1. Al[CH3CH(CH2)CH3]3 adsorbed on Ni2Al3(10-11) terminated by a layer of Al atoms: detailed balance with unit sticking on optB88-vdW//rev-vdW-DF2 (remark: the same calculation in rev-vdW-DF2 missed its lab check on binding energies; some starts fell apart, so it may be short-lived) base-10 logarithm of the desorption rate constant in s⁻¹ at 200 °C 2.4, base-10 logarithm of the desorption rate constant in s⁻¹ at 300 °C 5.3, base-10 logarithm of the desorption rate constant in s⁻¹ at 400 °C 7.2